Co9Al2Ga (No. 71) by SevenNet-0 (machine-learned potential) -> shear modulus (Hill average) 57.50 GPa, Young's modulus (Hill average) 157.4 GPa, highest zone-centre vibration of the computed cell 331.7 cm⁻¹, energy of mixing from Co3Al and Co3Ga in the Fm-3m structure -6.399 meV/atom, Poisson's ratio (Hill average) 0.369, longitudinal speed of sound in a polycrystal 5.887 km/s
Nb3Ge5As (No. 5) by PET-MAD-S 1.6 (machine-learned potential) -> shear modulus (Hill average) 109.3 GPa, Young's modulus (Hill average) 258.5 GPa, Poisson's ratio (Hill average) 0.183, longitudinal speed of sound in a polycrystal 5.876 km/s, transverse speed of sound in a polycrystal 3.662 km/s, elastic Debye temperature 474.5 K
LuNbO4 (No. 216) by WC -> shear modulus (Hill average) 9.96 GPa, Young's modulus (Hill average) 28.57 GPa, elastic constant C11 81.71 GPa, elastic constant C12 67.61 GPa, elastic constant C44 12.56 GPa
Zr2PdNi3Al2 (No. 156) by EAM (force field) -> shear modulus (Hill average) 19.55 GPa, Young's modulus (Hill average) 55.49 GPa, elastic constant C11 132.0 GPa, elastic constant C12 115.4 GPa, elastic constant C13 88.13 GPa, elastic constant C33 188.6 GPa